Simulation summary

According to HSE06 hybrid DFT, YZrZn2 in Fm-3m (remark: doubtful: it includes the strain energy of another functional's geometry) has a ΔEf of -0.26 eV atom⁻¹.
According to r2SCAN+SOC, the (100) surface of tetragonal TiRh2Sn intermetallic in I4/mmm, #139 (thickness t = 8.2 Å) has an E_vac − EF of 4.31 eV.
According to HSE06 hybrid DFT, the (001) surface of orthorhombic HfZrBi intermetallic in Pnma, #62 (thickness t = 14.2 Å) has a density of states within about 0.2 eV of the Fermi energy of 0.700 states/eV per atom.
According to DFT (PBEsol), cubic ordered Hf0.5Ti0.5Ni2 in F-43m, #216 has a density of states within about 0.4 eV of the Fermi energy of 1.133 states/eV per atom.
According to DFT (PBEsol), V_{Ti} (q = 0) in tetragonal titanium copper antimonide TiCuSb in I4/mmm, #139 (30-atom host supercell) has a density of states within about 0.4 eV of the Fermi energy of 0.529 states/eV per atom.
At the r2SCAN meta-GGA level, Zn substituting for Mg (site 1 of 3) in Ca6Mg5Al in C2/m (1 in 10) shows a density of states within about 0.4 eV of the Fermi energy of 0.672 states/eV per atom.
At the r2SCAN meta-GGA level, the (001) surface of VNbO4 in C2/m (18.7 Å film) shows an IP of 4.33 eV.
At the r2SCAN meta-GGA level, a neutral Se-on-S antisite in Pb3CdSSe3 in P1 (32-atom cell, from the pure elements) shows a formation enthalpy of 0.02 eV.
At the DFT (PBEsol) level, the (110) surface of Hf4FeGa in P4/mcc (9.0 Å film) shows a density of states within about 0.2 eV of the Fermi energy of 0.904 states/eV per atom.
According to r2SCAN meta-GGA, the (110) surface of orthorhombic BaZnO2 (barium zincate) in Pna21, #33 (thickness t = 9.6 Å) has a conduction band minimum below the vacuum level of 0.94 eV.
According to HSE06 hybrid DFT, the (111) surface of Sc2Ni6B in Fm-3m (17.3 Å film) (remark: doubtful: it includes the strain energy of another functional's geometry) has a surface energy of 1.65 J m⁻².
According to DFT (PBEsol), S_{As} (8-fold site) in tetragonal cesium magnesium arsenide CsMg4As3 in P4/mmm, #123 (1 out of 12) (remark: doubtful) has a total magnetic moment per cell of 0.097 μB and a largest on-site spin moment of 0.002 μB.
At the HISS+SOC level, orthorhombic InGaNAs(110) surface in Pmc21, #26 (thickness t = 6.6 Å) shows a calculated direct gap Eg,dir of 2.133 eV.
According to PBEsol+DMFT, tetragonal TaPd2Zn intermetallic in P4/mmm, #123 has a highest long-lived on-site d-electron moment in the paramagnetic (PM) phase of 0.000 μB, a maximum instantaneous local moment of a d shell of 0.680 μB and a mass enhancement m*/m of 1.010.
At the SevenNet-0 (machine-learned potential) level, C_{i} (q = 0) in monoclinic CoPtNi3Al3 intermetallic in Pm, #6 (24 atoms per supercell, pure elements as reference) shows a formation enthalpy of 1.62 eV.
At the r2SCAN meta-GGA level, orthorhombic Rb2MgClBr3(100) surface in Immm, #71 (thickness t = 10.0 Å) shows a conduction band minimum below the vacuum level of 1.57 eV.
According to DFT (PBEsol), monoclinic La2PdAl2 intermetallic in C2/m, #12 has a density of states within about 0.4 eV of the Fermi energy of 0.766 states/eV per atom.
According to DFT (PBEsol), V_{Ir} (q = 0) (next to 12 Ir) in cubic Ir7Al intermetallic in Fm-3m, #225 (32-atom supercell, Al-rich conditions) (remark: doubtful) has a formation enthalpy of 2.44 eV.
According to r2SCAN meta-GGA, Zr_{Zn} (q = 0) in tetragonal HfZrMoZn intermetallic in P4mm, #99 (32-atom host supercell) has an average outward displacement of the defect's nearest neighbors of 0.004 angstrom and a largest host-atom relaxation distance of 0.201 angstrom.
At the DFT (PBEsol) level, tetragonal Ti5Mn4Fe intermetallic in P4/mmm, #123 shows a stiffness matrix element C13 of 90.32 GPa, a stiffness matrix element C33 of 321.3 GPa, a stiffness matrix element C44 of 51.20 GPa, a largest on-site spin moment of 0.283 μB, a VRH Poisson's ratio of 0.312 and a polycrystalline longitudinal sound velocity of 6.248 km s⁻¹.
At the MACE-MPA-0 (machine-learned potential) level, the (100) surface of orthorhombic V3Mo intermetallic in Immm, #71 (thickness t = 9.0 Å) shows a surface energy of 2.95 J m⁻².
At the HSE06 hybrid DFT level, orthorhombic ZnInNO(100) surface in Pca21, #29 (thickness t = 11.7 Å) shows a calculated direct gap Eg,dir of 1.514 eV.
According to DFT-LDA, the (110) surface of tetragonal Mg5Ga4Al4 intermetallic in I4/m, #87 (thickness t = 7.7 Å) (remark: doubtful: it includes the strain energy of another functional's geometry) has a surface energy of 0.96 J m⁻².
At the r2SCAN meta-GGA level, a nanosheet of hexagonal AlSe (aluminum monoselenide) in P63mc, #186 (2L) shows a calculated band gap Eg of 1.97 eV.